{"compound": "NaSbSr", "space_group": "F-43m, no. 216", "method": "DFT (PBEsol)", "bulk modulus B [GPa]": 26}